We ran r2SCAN on intermetallic Th$_{2}$Pd$_{2}$Bi (P4/mbm, #127) and found that its average energy of a set of vacancies is 1.37 eV.
When intermetallic Sc$_{3}$MgRu$_{2}$ (P4/mmm, #123) is calculated with PBEsol, the average energy of a set of vacancies is 1.94 eV.